Simulation summary

[PBE] CdZnSSe [R3m]: conduction-band effective mass = 0.10 mₑ